| Compound | Space group | System | Theory | Remark | Result | experimental value |
|---|---|---|---|---|---|---|
| Fr2MgH4 | I4/mmm, #139 | neutral vacant hydrogen site (VH) (5-fold site), supercell size: 63 atoms | r²SCAN | - | mean outward shift of the defect site's first shell of neighbours 0.073 Å; largest shift of a host atom 0.073 Å | - |
| magnesium orthovanadate (Mg3V2O8) | Cmce, #64 | tungsten-for-magnesium substitution (W_Mg) (site 1 of 2), on 1 of 6 sublattice sites | r²SCAN | - | lattice constant a 5.993 Å; lattice constant b 11.54 Å; lattice constant c 8.389 Å; mean distance from the doped site to its 6 nearest neighbours 2.011 Å; change in volume per atom 1.457 % | - |
| Ta5Ru (110) | C2/m, #12 | 9.2 Å thick | optB86b-vdW | - | calculated band gap 0.00 eV | - |
| Mg2MnO3 | C2/m, #12 | indium-for-magnesium substitution (InMg), on 1 of 8 sublattice sites | GAM | doubtful: it includes the strain energy of another functional's geometry | substitution energy 4.43 eV | - |
| Rb2K2BeAs2 (11-20) | R-3m, #166 | 14.2 Å thick | HSE06 | - | calculated smallest direct gap 0.864 eV | - |
| PbGaBO4 | Pnma | neutral Ga vacancy, 28-atom cell | r²SCAN | - | mean outward shift of the defect site's first shell of neighbours 0.090 Å; largest shift of a host atom 0.424 Å | - |
| 1T-titanium disulphide | - | zinc-for-titanium substitution (ZnTi), on 1 of 9 sublattice sites | r2SCAN+rVV10 | - | lattice constant a 3.417 Å; lattice constant c 5.658 Å; mean distance from the doped site to its 6 nearest neighbours 2.485 Å; change in volume per atom -1.030 % | - |
| La2CuGa4Al3 | C222 | Si substituting for Ga (site 2 of 3), 1 in 12 | PBEsol | - | density of states within about 0.4 eV of the Fermi level 0.331 states/eV per atom | - |
| zinc monoxide (ZnO) | Pnma, #62 | (001) surface plane, 13.0 Å thick | HLE16 | - | ionization potential 6.59 eV | ZnO (P63mc): ionisation energy = 7.82 eV (photoemission threshold) |
| CaPtGa2 | Cmcm | (010) surface, 10.1 Å film | PBEsol | - | calculated band gap 0.00 eV | - |
| ordered Zr1.5Ti1.5TaSi4 | Pm, #6 | neutral vacant zirconium site (VZr) (site 1 of 3), supercell size: 32 atoms | r²SCAN | - | mean outward shift of the defect site's first shell of neighbours -0.060 Å; largest shift of a host atom 0.094 Å | - |
| iron diantimonide (FeSb2) | Pnnm, #58 | (010) surface plane, 12.9 Å thick | r2SCAN+rVV10 | - | net moment 0.52 μB per atom | - |
| ordered Sc0.5Al0.5N | P2/m, #10 | neutral vacant nitrogen site (VN) (site 3 of 4), supercell size: 24 atoms | r2SCAN-L | - | calculated widest gap near the Fermi level 0.437 eV; calculated gap between filled and empty levels 0.000 eV | - |
| NiAs-type IrSn | - | calcium-for-tin substitution (CaSn), dopant: Ca, 6.25% | LAK | - | density of states within about 0.4 eV of the Fermi level 0.407 states/eV per atom | - |
| NbRu6Al5 (001) | Immm, #71 | 19.1 Å thick | PBEsol | - | work function 4.76 eV | - |
| Pt5NiCu4 | P4/mmm | (110) surface, 7.7 Å film | HSE06 | - | net moment 0.18 μB per atom | - |
| Sc3Au2CuZn3 | P31m, #157 | - | HSE06 | - | density of states within about 0.4 eV of the Fermi level 0.520 states/eV per atom | - |
| ordered MoS0.6Se1.4 | Cm, #8 | 2D slab, 2 monolayers | r²SCAN | - | hole mass (harmonic mean over directions) 1.249 m_e | - |
| Sc3In2Te6 (110) | C2/m, #12 | 11.9 Å thick | TM | - | ionization potential 4.67 eV | - |
| HfTi4C5 | C2/m | neutral C vacancy (next to 2 Hf and 4 Ti), 30-atom cell | HSE06 | - | density of states within about 0.4 eV of the Fermi level 0.138 states/eV per atom | - |
| BaPd2P4 (100) | I4/mmm, #139 | 3.4 Å thick | PET-OMat-S (machine-learned potential) | - | surface energy 0.70 J/m² | - |
| ordered BaSe0.4S0.4Te0.2 | Immm, #71 | - | PBEsol | - | volume 35.4 Å³ per atom | - |
| Sr2Rh3PtGa4 | P-4m2, #115 | - | r2SCAN+SOC | - | density of states within about 0.4 eV of the Fermi level 0.401 states/eV per atom | - |
| HfZrTiTe4Se2 | Cm, #8 | - | r2SCAN+D3(BJ) | - | energy of formation -1.12 eV per atom | - |
| PtAg2Cu4 | R3m, #160 | - | PBEsol | - | bulk modulus 163 GPa | - |
| Cu3In | C2/m, #12 | aluminum-for-indium substitution (AlIn), on 1 of 8 sublattice sites | r²SCAN | - | density of states within about 0.4 eV of the Fermi level 0.273 states/eV per atom | - |
| Mo12IrNiAl2 | Pmm2 | neutral N interstitial, 32-atom cell, from the pure elements | BEEF-vdW | doubtful: it includes the strain energy of another functional's geometry | defect formation energy 1.28 eV | - |
| Sr2IrCuO6 (100) | I4/m, #87 | 8.0 Å thick | SevenNet-0 (machine-learned potential) | not the ground state | surface energy 0.69 J/m² | - |
| Rb2PtAs2 (100) | Cmcm, #63 | 6.6 Å thick | PBEsol | - | ionization potential 1.43 eV | - |
| Cr2Co5NiS8 | I-4m2, #119 | - | PBEsol | - | volume 16.1 Å³ per atom | - |
| Pd3Ni (100) | I4/mmm, #139 | 3.8 Å thick | vdW-DF-cx | - | work function 4.87 eV | - |
| Nb2RhAl3 | P63/mmc, #194 | - | r²SCAN | - | energy of formation -0.68 eV per atom | - |